We ran DFT-LDA on SnPtS2Se2 (P2/m) (remark: doubtful: the gap is so narrow that the bands may be inverted) and found that its effective mass of electrons is 0.27 mₑ.
When a (110)-oriented surface of zinc-blende tin carbide (5.3 Å film, hydrogen-capped) is calculated with PBE+D3(BJ), the calculated minimum direct energy gap is 2.635 eV.
When Ga4Sc3AlO12 (P1) is calculated with MACE-MPA-0 (machine-learned potential), the transverse wave speed c_T in a polycrystalline solid is 3.575 km/s and the Debye temperature from elastic constants is 525.3 K.
When an ultrathin sheet of theophrastite (H₂NiO₂) (3 layers) is calculated with HSE, the magnetic moment is 0.40 Bohr magnetons per atom.
We ran GGA-PBEsol on a (001)-oriented surface of gadolinium mononitride (Fm3̄m) (9.8 Å film) and found that its electronic density of states near the Fermi level (within about 0.2 eV) is 0.023 states/eV per atom, its spin polarization P close to the Fermi level is 55.13 % and its maximum atom-resolved spin moment is 6.805 μB.
We ran GGA-PBE on the (111) surface of Au (Fm-3m) (7.1 Å film) and found that its γ_surf is 0.69 J/m2. As measured, Au (Fm-3m) has a mean surface energy of 1.4 J/m² (solid-vapor).
When Be₃CdS₃Se (R3m) is calculated with GGA-PBEsol, the heat of formation is -0.81 eV per atom.
When an ultrathin sheet of cuprous sulfate (Fddd) (3 layers) is calculated with r2SCAN+D3(BJ), the average nearest-neighbour interatomic distance is 1.595 Å, the thickness between the outermost atoms is 9.078 Å and the mean spacing of neighbouring layers is 3.634 Å.
We ran r²SCAN on a neutral N vacancy (site 4 of 4) in Sc6InN7 (C2/m) (42-atom cell, from the pure elements) and found that its E_form is 4.15 eV.
When Ag3Cl2F (I4/mmm) is calculated with PET-MAD-S 1.6 (machine-learned potential), the heat of formation is -0.81 eV per atom.
We ran r²SCAN on a (010)-oriented surface of ordered GeSe₀.₅Te₀.₅ (Cm) (6.1 Å film) and found that its γ_surf is 0.36 J/m2.
We ran HSE06@PBE on a (100)-oriented film of hafnia (about 10 Å thick, with Se for the outermost O) and found that its calculated minimum direct energy gap is 1.858 eV.
When a (0001)-oriented film of titanium (about 14 Å thick) is calculated with revPBE, the WF is 4.38 eV.
When an ultrathin sheet of GeSb₂Se₂Te₂ (R3m) (1 layer) is calculated with rev-vdW-DF2 (remark: doubtful), the electron affinity χ is 5.11 eV.
We ran GGA-PBE on indium aluminum arsenide (In₅AlAs₆) (Cm) and found that its length of lattice vector a is 22.45 Å, its b is 4.318 Å, its c lattice constant is 7.482 Å and its ∠(a, c) of the conventional cell is 109.5 deg.
When N incorporated on the O sublattice (N_O) in gold indium oxide (AuInO₂) (R3̄m) (25% N) is calculated with r²SCAN, the length of lattice vector a is 3.315 Å, the c lattice constant is 18.68 Å, the average nearest-neighbor distance at the 4-coordinate dopant site is 2.141 Å and the relative change in volume per atom is -0.028 %.
We ran GGA-PBEsol on a (001)-oriented surface of tungsten molybdenum silicide (WMo₂Si₆) (C222) (6.6 Å film) and found that its γ_surf is 2.25 J/m2.
When a neutral C-site vacancy (V_C) (site 2 of 6) in C₂SiTa (P3m1) (36-atom cell, from the pure elements) is calculated with MACE-MPA-0 (machine-learned potential), the E_form is 0.68 eV.
We ran GGA-PBE on a (101̄0)-oriented surface of wurtzite boron nitride (6.6 Å film) and found that its electron affinity χ is 1.32 eV. In the lab, BN (cubic, F-43m) shows an electron affinity of -0.3 eV.
We ran r2SCAN+rVV10+SOC on Si incorporated on the Al sublattice (Si_Al) (site 1 of 3) in ordered In₀.₅Al₁.₅O₃ (R3) (1 in 12) (remark: doubtful: it includes the strain energy of another functional's geometry) and found that its substitution energy E_sub is 3.68 eV.
When a (010)-oriented surface of ordered Mg₀.₂₅Cd₀.₂₅Zn₀.₅O (Amm2) (7.9 Å film) is calculated with GGA-PBEsol, the average nearest-neighbour interatomic distance is 1.908 Å, the distance between the top and bottom atomic planes of the slab is 6.927 Å and the min. internuclear distance is 1.866 Å.
When Bi incorporated on the Te sublattice (Bi_Te) (site 2 of 4) in ordered Zr₀.₅Ti₀.₅PtTe₄ (P2/m) (6.25% Bi) is calculated with r2SCAN+D3(BJ), the length of lattice vector a is 6.886 Å, the b is 3.970 Å, the c lattice constant is 11.99 Å, the average nearest-neighbor distance at the 3-coordinate dopant site is 2.773 Å and the relative change in volume per atom is 0.482 %.
When the (10-10) surface of CoFe (R-3m) (3.6 Å film) is calculated with MEAM (force field), the γ_surf is 2.27 J/m2.
When lithium iridium rhenium oxide (Li₂IrReO₆) (R3) is calculated with RPBE, the calculated energy separation between the highest filled and lowest empty states is 0.160 eV.